Compound  Space group  Case  Theory  DOS within ~0.4 eV of EF [states/eV per atom]
CaCu2In  No. 51  O(i)^0 center, 32-atom simulation cell  hybrid DFT (HSE06)  0.300